| crystal | symmetry | system | theory | remark | result |
|---|---|---|---|---|---|
| nickel cobalt germanide NiCo$_6$Ge | P$\bar{6}$m2, No. 187 | - | PBEsol+SOC | - | mean density of states in a window of roughly ±0.2 eV centred on E$_F$ 1.185 states/eV per atom; largest single-site spin moment (m$_{max}$) 1.438 μB; highest atom-resolved orbital moment m$_L$ in absolute value 0.072 μB |
| Ag$_2$ZnSiSSe$_3$ | Cm, No. 8 | biaxial ε$_∥$ = +1.2%, (001) plane | evGW0@r2SCAN | - | calculated E$_{gap}$ 1.9 eV |
| strontium calcium titanium oxide SrCaTi$_2$O$_6$ | P4/mmm, No. 123 | - | r2SCAN meta-GGA | - | volume per atom 12 Å3/atom |
| YCuGeS$_3$ | P2$_1$/m, No. 11 | - | HSE06 hybrid DFT | - | calculated minimum vertical band gap 2.252 eV |
| intermetallic CuAgSn$_6$ | R$\bar{3}$, No. 148 | - | DFT (PBEsol) | - | density ρ 7.666 g/cm3; mean nearest-neighbour (NN) spacing 2.646 Å; length of lattice vector a 6.559 Å; lattice constant c 15.41 Å; average of the 6 shortest interatomic distances from the Ag site 2.802 Å |
| intermetallic Mg$_3$HgAg$_2$ | P4/mmm, No. 123 | - | r2SCAN meta-GGA | - | formation energy -0.2 eV per atom |
| intermetallic MoPtCo | P2$_1$/m, No. 11 | - | MACE-MPA-0 (machine-learned potential) | - | volume per atom 14 Å3/atom |
| Ga$_2$AsSb | R3m, No. 160 | - | SevenNet-l3i5 (machine-learned potential) | - | volume per atom 26 Å3/atom |
| MgZnGa$_2$Al$_2$O$_8$ | Imm2, No. 44 | biaxial ε$_∥$ = -1%, (001) plane | evGW0@r2SCAN | - | E$_{onset}$ (α = 10 μm⁻¹) 7.163 eV; reflectance R at λ = 589 nm 6.779 %; index of refraction at 589 nm 1.704; optical constant k at λ = 589 nm 0.000; index of refraction at 193 nm 1.941; optical constant k at λ = 193 nm 0.006 |
| Ga$_5$Al$_3$TeSe$_7$ | P3m1, No. 156 | - | HSE06+D3 | - | calculated minimum vertical band gap 1.367 eV; harmonic average of the effective mass of holes over crystal directions 0.272 m0 |
| intermetallic VCu$_3$ | P6$_3$/mmc, No. 194 | - | LDA (VWN) | not the ground state; doubtful: it includes the strain energy of another functional's geometry | relative energy E$_{rel}$ (reference: Fm$\bar{3}$m structure) 86.04 meV/atom |
| FeO2Br | C2/m | on the lattice of FeO2I | optPBE-vdW | - | net spin moment 0.0 μB per atom |
| RaAs2O6 | P-31m | - | SOGGA | - | volume per atom 14 Å3/atom |
| Al2SeS | P2/m | - | DFT (PBEsol) | - | formation energy -0.7 eV per atom |
| magnesium beryllium cadmium telluride Mg$_2$BeCd$_3$Te$_6$ | P3m1, No. 156 | biaxial ε$_∥$ = -0.5%, (0001) plane | mBJ | - | harmonic average of the effective mass of holes over crystal directions 0.437 m0 |
| intermetallic Pt$_2$CuGa | P4/mmm, No. 123 | - | r2SCAN meta-GGA | - | length of lattice vector a 3.966 Å; lattice constant c 3.549 Å; density ρ 15.56 g/cm3; mean nearest-neighbour (NN) spacing 2.661 Å |
| triclinic Zn4Hg4SeSTe6 | #1 | (001) biaxial strain, ε = +3.6% | r2SCAN meta-GGA | - | volume per atom 31 Å3/atom |
| Ag2AuCu5 | Imma | - | EAM (force field) | - | G$_{VRH}$ 23.03 GPa; Hill-averaged Young's modulus 64.84 GPa; maximum phonon frequency at Γ (simulation cell) 216.0 cm^-1; total-energy difference E − E(ordered Cmmm) -11.07 meV/atom; Poisson's ratio (Hill) 0.408; longitudinal wave speed c$_L$ in a polycrystal 3.714 km s⁻¹ |
| yttrium lutetium copper carbide YLu$_3$Cu$_4$C$_4$ | Pmm2, No. 25 | - | DFT (PBEsol) | - | volume per atom 15 Å3/atom |
| C$_2$H$_6$N$_{10}$O$_2$ | P$\bar{1}$, No. 2 | - | GLLB-SC | - | calculated minimum vertical band gap 4.970 eV |
| sodium lanthanum titanium oxide NaLaTi$_2$O$_6$ | P4/mmm, No. 123 | - | r2SCAN meta-GGA | - | volume per atom 12 Å3/atom |
| Nb$_2$Mo$_2$CN$_2$ | Imm2, No. 44 | - | DFT (PBEsol) | - | formation energy -0.6 eV per atom |
| intermetallic PtCu$_3$ | P4/nmm, No. 129 | biaxial ε$_∥$ = +2.4%, (001) plane | TM | - | mean density of states in a window of roughly ±0.2 eV centred on E$_F$ 0.474 states/eV per atom |
| AlBNSb | P3m1 | - | r2SCAN meta-GGA | - | mean density of states in a window of roughly ±0.4 eV centred on E$_F$ 0.147 states/eV per atom |